1. clean Si(001)-2×1, band of the rock of SiH3 bonded to Si (one mode per cell) at the reacting site after the step Si2H6(g) → Si2H5* + H* (at the two atoms of one dimer (bare Si and bare C)), 2.4 nm² cell: r2SCAN+rVV10 (remark: the product may have lower forms) relative contribution of the named vibration to the band 63 %
2. CH3CH2OH(ads) → CH3CHOH(ads) + H(ads) on Ir(111) at a PF3 precoverage of 2.9 nm⁻², supercell area of 1.03 nm²: harmonic transition-state theory on rev-vdW-DF2 (remark: this method missed its lab check on clean surfaces' barriers; any barrier to entering the layer is left out) log10 of the probability of reaction per impinging gas molecule at 300 °C, provided the layer does not block it -1.6
3. α-cristobalite SiO2(101) surface with 4.9 single silanol groups per nm², gain peak (mostly the antisymmetric C-H stretch of CH3 bonded to C) in the infrared difference spectrum (after less before, reacting groups only, field normal to the surface, 20 cm-1 line width) of the step O-H* + SiMe3(NEt2) → O-SiMe2(NEt2)* + CH4, 1.6 nm² surface cell: r2SCAN+rVV10 (remark: not checked against measurements; the product may have lower forms) gain in integrated IR intensity per cell, taken as that of one line of matching height 25 km/mol
4. interstitial C atom close to the interface between Al2O3 and 4H-SiC(0001), 2.8 Å into the amorphous Al2O3 from interface 1, the Si face, (0001), of 4H-SiC against Al2O3, bonded to 1 Al + 2 O at charge +2, bonded to 2 Al + 1 H + 1 O at charge -2: HISS (remark: one site in one model; a metastable level in HSE06; its rebonding leaves an atom further out short of a bond; the defect moves or rebonds away from this site; the same calculation in HSE06 missed its lab check) (+1/0) charge transition level above the VBM of 4H-SiC 1.31 eV
5. zincite (zinc oxide), substitutional Mo on the Zn site, μ_tot(q = +3) = 1 μB, μ_tot(q = +2) = 2 μB: HISS (remark: such values missed their lab check) E_rel (q = +3, from the q = +2 geometry) 1.10 eV, Huang–Rhys factor on the q = +3 potential energy surface, starting from the q = +2 structure 29, effective harmonic phonon energy of the q = +3 potential energy curve in the +3/+2 configuration coordinate diagram 34 meV, E_rel (q = +2, from the q = +3 geometry) 1.18 eV, Huang–Rhys factor on the q = +2 potential energy surface, starting from the q = +3 structure 31, effective harmonic phonon energy of the q = +2 potential energy curve in the +3/+2 configuration coordinate diagram 35 meV
6. the reaction RhCl(CO)2* → RhCl(CO)* + CO* on Si-terminated MnP-type RhSi(011) (axes b < a < c) precovered with 12.6 Si per nm², 1.58 nm² cell: r2SCAN+rVV10//rev-vdW-DF2 (remark: the same calculation in rev-vdW-DF2 missed its lab check on clean surfaces' barriers; the search may have missed a lower arrangement of the layer; only an estimate, as no saddle converged) ETS relative to the gas-phase reactant -2.25 eV, change in transition-state energy from the clean surface, with both energies relative to the gas 1.03 eV
7. Al(N(CH3)2)3 adsorbed on Al-terminated RuAl(100) precovered with 22.3 Ru per nm², supercell area of 1.61 nm²: rev-vdW-DF2 (remark: the program warned about an electronic state; the search may have missed a lower arrangement of the layer) q_ads (Bader) 0.33 e, work function change upon adsorption, ΔΦ -1.24 eV, highest harmonic wavenumber of the adsorbate 3103 cm-1
8. gaseous ReO3(OMe), name: methoxotrioxorhenium: binary-encounter-Bethe (BEB) theory on G0W0 levels//ωB97X-D3(BJ) (remark: not checked against measurements) total electron-impact ionization cross section Q_ion(100 eV) 13.2 Å², total electron-impact ionization cross section Q_ion(200 eV) 11.3 Å², total electron-impact ionization cross section Q_ion(500 eV) 7.06 Å², total electron-impact ionization cross section Q_ion(1000 eV) 4.39 Å²
9. loss of one H atom from adsorbed CH3C(CH3)NH to the surface, forming CH3C(CH3)N* and H*, on Al-terminated Ni2Al3(10-11): rev-vdW-DF2 (remark: this method missed its lab check; the surface itself rearranges) Ea from the adsorbed reactant 1.54 eV, ETS relative to the gas-phase reactant -0.76 eV
10. amorphous indium zinc oxide with an atomic In:Zn ratio of 1:2, Zn atom (bonded to 4 O; 3.86 Å from the defect) at an O vacancy (charge +2; the missing O was bonded to 1 In and 3 Zn; nearest metals Zn at 2.5 Å, In at 2.8 Å, Zn at 2.9 Å, Zn at 3.0 Å and Zn at 3.1 Å): HSE06 on r2SCAN geometries (remark: such values missed their lab check; a learned potential made the glass) ⁶⁷Zn quadrupolar coupling constant C_Q 21.5 MHz
11. amorphous oxide with a metal composition of In:Ga:Zn = 1:3:2, Ga atom (with a share of the trapped electrons; neighbours O at 1.81, 1.93 and 1.99 Å; nearest metal Ga at 2.66 Å; 1.48 Å from the defect) at an O vacancy (charge 0; the missing O was bonded to 2 Ga and 1 Zn; nearest metals Ga at 1.5 Å, Ga at 1.5 Å, Zn at 2.0 Å, Ga at 2.9 Å and Zn at 3.5 Å): LAK on r2SCAN geometries (remark: such values missed their lab check; a learned potential made the glass) ⁷¹Ga quadrupolar coupling constant C_Q -24.7 MHz, electric field gradient asymmetry parameter 0.67
12. N2H4* dissociation to NH2NH* and H* on Rh(211) with 1.7 preadsorbed methylcyclopentadienyl groups per nm², supercell area of 1.78 nm²: harmonic transition-state theory on RPBE//rev-vdW-DF2 (remark: the layer has a lower arrangement that the search missed) log10(kf/s⁻¹) at 200 °C 6.7, log10(kf/s⁻¹) at 300 °C 7.8, log10(kf/s⁻¹) at 400 °C 8.7, log10 of the backward rate constant in site⁻¹ s⁻¹ at 300 °C and unit coverages 2.4
13. La,Mo-codoped polar orthorhombic ZrO2 (Pca2₁) with 12.5% La and 6.25% Mo on the cation sites, fully relaxed, one Zr26La4Mo2O64 SQS, uniform switching through the tetragonal P4_2/nmc structure: LDA (remark: not checked against measurements; the tetragonal structure is distorted) E_reversed − E_initial (dopants fixed in place) -4.6 meV per formula unit, spontaneous polarisation along c, taken as half the switched charge 42.2 μC/cm²
14. cubic Y2O3 (space group Ia-3), Al on Y's site next to Al on Y's site, charge -1, spin 1/2, on the Y site with 6 O at a mean 2.28 Å and the Y site with 6 O at a mean 2.28 Å, about C1 symmetry, nucleus: Y with 6 O at 2.21 to 2.41 Å, with the most spin: DD-PBE0 on HSE06 geometries (remark: hardly checked against measurements for such a metal; the orbital term is left out, and may be large; the isotropic part lacks core polarization) ⁸⁹Y Fermi contact coupling a_iso -48.4 MHz, ⁸⁹Y dipolar hyperfine coupling constant T (A∥ = A_iso + 2T) -4.19 MHz
15. HZO (space group No. 7), substitutional Si on the Hf site neighboring an O-site vacancy, polar orthorhombic phase, Hf and Zr in alternate (001) planes, charge -1, spin 1/2, on the O site with 2 Hf and 1 Zr at a mean 2.11 Å, about C1 symmetry, nucleus: Zr with 7 O at 2.09 to 2.29 Å, 3.12 Å from the atom with the most spin: DD-PBE0 on HSE06 geometries (remark: the isotropic part is numerically unsure by about 3 MHz; the isotropic part lacks core polarization) ⁹¹Zr isotropic hyperfine coupling constant 16.3 MHz
16. amorphous oxide with a metal composition of In:Ga:Zn = 1:2:1, In atom (neighbours O at 2.03, 2.05, 2.07 and 2.07 Å; nearest metal Zn at 3.27 Å; 2.26 Å from the defect) at an O vacancy (charge +2; the missing O was bonded to 2 In, 1 Ga and 1 Zn; nearest metals Ga at 2.1 Å, In at 2.3 Å, Zn at 2.6 Å, In at 3.1 Å and Zn at 3.3 Å): r2SCAN ΔSCF (remark: not checked against measurements; a learned potential made the glass; without the cell's charged background, about 0.2 eV higher per unit of positive charge) In 3d binding energy relative to the average for indium in the defect-free film 0.57 eV
17. Si3Ge (P-4m2) with N on 0.521% of the Si sites (1.9×10²⁰ cm⁻³), ordered alloy, periodic array of neutral dopants, site beside 4 Si, at the undoped r2SCAN lattice, site symmetry m, no spin-orbit coupling: r²SCAN (remark: not checked against measurements) energy of the conduction-band valley on the Γ→Z line at 0.33 of its length relative to the CB minimum, undoped host 0.189 eV
18. the aqueous cleavage of the Ti-O bond of Ti(OH)3-OTi(OH)3 (a cluster model of TiO2) by HF, 1 further explicit water, etchant at 1 mol/L, an alternative to the lowest path found, a path on which the metal first binds the new group: LC-ωPBE-D3(BJ)/SMD//B3LYP-D4 (remark: this method missed its lab check; the metal has fewer neighbors than in many solids, so may react far more easily than its film; the metal may hold too few waters; ωB97M-V's barriers on metals are below measured ones; forms with a further bridge, which can be much lower, were left out) activation free energy at 25 °C (largest rise from the reactants or any earlier minimum) 52.4 kJ mol⁻¹
19. gaseous InMeI2, name: diiodo(methyl)indium: binary-encounter-Bethe (BEB) theory on G0W0 levels//ωB97X-D3(BJ) (remark: not checked against measurements) total electron-impact ionization cross section Q_ion(10 eV) 0.225 Å², total electron-impact ionization cross section Q_ion(12 eV) 2.22 Å², total electron-impact ionization cross section Q_ion(15 eV) 5.40 Å², total electron-impact ionization cross section Q_ion(20 eV) 9.86 Å², total electron-impact ionization cross section Q_ion(30 eV) 15.1 Å², total electron-impact ionization cross section Q_ion(50 eV) 18.3 Å²
20. ferroelectric LiTaO3 (space group R3c), Sc on Li's site, in the growth that favours it most, with chemical potentials relative to the elements of -3.05 eV for Sc and -1.29 eV for Li: r2SCAN with HSE06 band edges (remark: not checked against measurements) formation energy at the VBM for charge state +2 -8.06 eV, formation energy with the Fermi level at midgap -2.62 eV
21. Si3N4 (space group P31c), α-Si3N4-type structure, in shear on (0001) along [-12-10], other stresses relaxed: RPBE (remark: the indices depend on the axes' setting, which may be turned 180° about c from the usual one) true stress in shear at 1.4% strain 1.72 GPa, true stress in shear at 3.5% strain 4.30 GPa, true stress in shear at 7% strain 8.56 GPa, true stress in shear at 10.5% strain 12.7 GPa, true stress in shear at 14% strain 16.8 GPa, true stress in shear at 17.5% strain 20.6 GPa
22. formation of [Cu(SiH2Cl)(acac)Cl] from [Cu(acac)] and SiH2Cl2 by gas-phase oxidative addition, acac: acetylacetonate: ωB97M-V on a saddle from the learned potential OrbMol-v2 (remark: not checked against measurements; DFT didn't confirm this saddle) triplet-path TS energy relative to the isolated reactants (electronic, no ZPE) 165.2 kJ mol⁻¹
23. SiICH3* dissociation into CH3* and SiI* on the Si/Ti-terminated Ti5Si3(0001) surface: RPBE//rev-vdW-DF2 (remark: the program warned about an electronic state; the saddle has no imaginary mode on a rigid slab) Ea from the adsorbed reactant 1.24 eV
24. reaction Zr(cyclo[CCHCHCHCH])Cl3* → ZrCl3* + cyclo[CCHCHCHCH]* on Al-terminated D023-ZrAl3(110): rev-vdW-DF2 TS Zr···C distance (bond cleavage) 4.09 angstrom, imaginary frequency of the transition state (magnitude, rigid slab) 33 cm-1, zero-point energy correction to the forward activation energy -0.05 eV
25. gas-phase reaction HfCpCl3 + Si(OH)3(Si(OH)3) → Hf(Si(OH)3)Cl3 + Si(OH)3(cyclo[CHCHCHCHCH]), second reactant: a molecular model of an oxygen vacancy, which is an Si-Si bond; surface modeled: silica: ωB97X-D3(BJ) (remark: the new group bends back onto the metal, which a surface may not allow) d(Si–C) of the new bond in the second product 1.88 angstrom, Mayer bond order of the new Si-C bond in the second product 0.95, Hirshfeld charge of the silicon atom in the second product 0.52 e
26. rutile germanium dioxide, substitutional Zn on the Ge site, charge +1, spin 3/2, about C2h symmetry, nucleus: O with 3 Ge at 1.89 to 1.90 Å, 2.62 Å from the atom with the most spin, mean of 4 alike: HSE06 oxygen-17 hyperfine interaction tensor eigenvalue closest to zero 0.55 MHz, ¹⁷O principal hyperfine coupling constant (middle by magnitude) 0.74 MHz, ¹⁷O principal hyperfine coupling constant (largest in magnitude) -5.30 MHz, A_iso^core(¹⁷O) 1.67 MHz
27. zinc blende GaN with Be on 8.33% of the cation sites and Ge on 8.33% of the cation sites, stress-free, one quasi-random Ga40Be4Ge4N48 cell: r2SCAN+rVV10 (remark: not checked against measurements) lattice constant a 4.444 angstrom
28. amorphous HfO2 with 6.7 OH per nm², O atom (bonded to C; one of 2 alike) of intact adsorbed Co(CO)3(NO), coverage 0.84 per nm²: r2SCAN+rVV10 (remark: one small patch, and a learned potential made the glass) bonded O–C distance 1.14 angstrom, perpendicular height above the outermost heavy atom of the adsorbate-free substrate 2.1 angstrom
29. clean Ge(001)-(2×1) surface, reaction Si3H8(g) → SiH(SiH3)2* + H* (dissociative adsorption; SiH(SiH3)2 goes to the Sn atom and H to the Ge atom) at neighbouring atoms of two dimers in one row (bare Ge and bare Sn), 2.56 nm² supercell: HSE06-D3(BJ)//r2SCAN+rVV10 (remark: not checked against measurements) adsorption energy before reaction (negative if bound) -1.06 eV
30. pristine hexagonal La2O3(0001), surface O atom (bonded to 4 La; 0.9 Å below the adsorbate-free surface's top heavy atom) beside reacted SiMe3Cl (split into C3H9Si (on O) and Cl (on La)), adsorbate coverage of 0.83 per nm²: r2SCAN+rVV10 (remark: other products may be lower) shortest O–La bond length 2.27 angstrom, longest O-La bond distance 2.64 angstrom
31. excess In atom in non-crystalline Ru70Ta30, geometry-optimized from the largest cavities, site average: PBEsol on r2SCAN geometries (remark: the same calculation in r2SCAN missed its lab check; a learned potential made the glass; other atoms move most in some hops; single hops understate the barrier to diffusion) min Em (single hop) 1.83 eV
32. monoclinic gallium oxide, substitutional S on the O site neighboring a Ga-site vacancy, mean bond lengths 1.84 Å to the 4 O neighbours of the Ga site and 1.91 Å to the 3 Ga neighbours of the O site, net magnetization 0 μB at charge -1 and 1 μB at charge -2, metastable configuration of charge -1: r²SCAN (remark: the same atoms are lower as another defect; a lower electronic state was found; one charge is never the lowest (negative U); one vibration describes it poorly; such values missed their lab check) Huang–Rhys factor on the q = -1 potential energy surface, starting from the q = -2 structure 23, effective harmonic phonon energy of the q = -1 potential energy curve in the -1/-2 configuration coordinate diagram 60 meV, effective harmonic phonon energy of the q = -2 potential energy curve in the -1/-2 configuration coordinate diagram 38 meV